Simulation summary

- monoclinic zirconium(IV) oxide (P2_1/c, no. 14), Sb_Zr center, charge 0, spin 1/2, about C1 symmetry, nucleus: Zr with 7 O at 2.05 to 2.28 Å, 3.89 Å from the atom with the most spin: PBEsol on HSE06 geometries (remark: this charge is never the stable one) quadrupole coupling eQVzz/h of ⁹¹Zr -21.1 MHz, net spin on the atom (in its Voronoi cell) 0.013 electrons
- ordered Hf0.5Zr0.5O2 (Pc, no. 7), N_O center, polar orthorhombic phase, Hf and Zr in alternate (001) planes, charge +2, spin 1/2, on the O site with 2 Hf and 1 Zr at a mean 2.11 Å, about C1 symmetry, nucleus: Zr with 7 O at 2.02 to 2.45 Å, 3.25 Å from the atom with the most spin: HSE06 quadrupole coupling eQVzz/h of ⁹¹Zr -57.7 MHz, field-gradient asymmetry η 0.18, net spin on the atom (in its Voronoi cell) 0.008 electrons, net s spin on the atom (in its PAW sphere) 0.002 electrons, net p spin on the atom (in its PAW sphere) 0.001 electrons, net d spin on the atom (in its PAW sphere) 0.003 electrons